Calculated properties

When α-NaS is calculated with DFT (PBEsol), the calculated lowest direct band-gap energy E$_{dir}$ is 1.720 eV.